Calculated properties

With r2SCAN+rVV10, we obtain for a 4-atom Ir cluster on TiN(111), with a full layer of O in the places of the next N (lowest form found, unreacted with the surface) (remark: this method missed its lab check; an idealized termination) an E_form per atom (vs. bulk metal) of 3.44 eV and an Eb/n relative to isolated gas-phase atoms (positive = bound) of 4.13 eV.
Calculations on Ru_6/SiO2(101) (α-cristobalite, 4.9 Si-CH3 nm⁻²) (lowest-energy structure found, unreacted with the surface) with r2SCAN+rVV10 (remark: this method missed its lab check) yield an E_form per atom (vs. bulk metal) of 3.19 eV and an Eb/n relative to isolated gas-phase atoms (positive = bound) of 3.48 eV.
With r2SCAN+rVV10, we obtain for a 3-atom Mo cluster on Si(100)-(2×1), with one NH2 and one H on each dimer, and every NH2 on the same side of the row (lowest form found, including any reaction with the surface) (remark: this method missed its lab check; an atom lies within the surface; it reacts with the surface, and a lower structure may well be missing) an E_form per atom (vs. bulk metal) of 2.02 eV and an Eb/n relative to isolated gas-phase atoms (positive = bound) of 3.96 eV.
Calculations on a 4-atom Cu cluster on a free monolayer of MoS2, with one top S in 16 missing (lowest form found, unreacted with the surface) with DFT (PBEsol) (remark: the same calculation in r2SCAN+rVV10 missed its lab check) yield an E_form per atom (vs. bulk metal) of 1.00 eV and an Eb/n relative to isolated gas-phase atoms (positive = bound) of 3.08 eV.
With r2SCAN+rVV10, we obtain for a 6-atom Mo cluster on β-Si3N4(10-10) with 4.5 NH2 and 4.5 NH per nm² (lowest-energy structure found, unreacted with the surface) (remark: this method missed its lab check; may include a change of the surface itself) an E_form per atom (vs. bulk metal) of 2.62 eV and an Eb/n relative to isolated gas-phase atoms (positive = bound) of 3.36 eV.